Computed values

| Crystal | Symmetry | Theory | Result |
|---|---|---|---|
| YNiZn4 | P-6m2, #187 | r²SCAN | average Bader charge of Y 1.66 e; average Bader charge of Ni -0.63 e; average Bader charge of Zn -0.26 e |
| Sr2AuZn3Ge4 | P-4m2, #115 | r²SCAN | average Bader charge of Sr 1.40 e; average Bader charge of Au -0.82 e; average Bader charge of Zn 0.06 e; average Bader charge of Ge -0.54 e |
| Rb2PoBr2Cl4 | I4/m, #87 | r2SCAN+rVV10 | average Bader charge of Rb 0.88 e; average Bader charge of Po 1.88 e; average Bader charge of Br -0.56 e; average Bader charge of Cl -0.63 e |
| BaGeSe3 | C2/m, #12 | r2SCAN+rVV10 | average Bader charge of Ba 1.51 e; average Bader charge of Ge 1.04 e; average Bader charge of Se -0.85 e |
| Hg2CdMnO6 | P-1, #2 | r2SCAN+U | average Bader charge of Hg 1.06 e; average Bader charge of Cd 1.41 e; average Bader charge of Mn 2.02 e; average Bader charge of O -0.92 e |
| C22H22I8N4S4 | P-1, #2 | r2SCAN+rVV10 | average Bader charge of C 0.14 e; average Bader charge of H 0.14 e; average Bader charge of N -1.36 e; average Bader charge of S 0.17 e; average Bader charge of I -0.19 e |
| C20H8O6 | I41md | r2SCAN+rVV10 | average Bader charge of C 0.29 e; average Bader charge of H 0.12 e; average Bader charge of O -1.13 e |
| HfCuZn11 | C2/m, #12 | r²SCAN | average Bader charge of Hf 1.49 e; average Bader charge of Cu -0.33 e; average Bader charge of Zn -0.11 e |